At the HSE level, a CHf₄N(100) slab in I4₁md (7.5 Å thin film) (remark: doubtful: it includes the strain energy of another functional's geometry) shows a surface energy of 2.4 J/m2. At the PBEsol+DMFT level, Ni2Zn3Ge in Fd-3m shows a maximum dynamically screened moment of a d shell in the paramagnetic state of 0.024 μB and a largest instantaneous d-shell moment m_inst of 0.922 μB.